Compound, Symmetry, System, Theory, Remark, Result
zinc-blende HgSe, -, "Fe-for-Hg substitution (FeHg), substituted fraction x = 1/27", r²SCAN, "doubtful: the moment doesn't fit the electron count, so bands are partly filled on this k-mesh", net spin magnetic moment per cell 4.25 Bohr magnetons; maximum atom-resolved spin moment 3.530 Bohr magnetons
La₄Pt₃Zn, Pmm2, "Hg-for-Zn substitution (HgZn), substituted fraction x = 1/4", HSE, -, density of states within about 0.4 eV of the Fermi energy 0.639 states/eV per atom
TiAu₄Zn₃, P4/mmm, "neutral missing Ti atom (VTi), cell size N_atoms = 32", r²SCAN, -, density of states within about 0.4 eV of the Fermi energy 0.466 states/eV per atom
TiS₂, -, "Bi-for-S substitution (BiS) in a sheet, substituted fraction x = 1/24", GGA-PBEsol, doubtful, electron work function 5.2 eV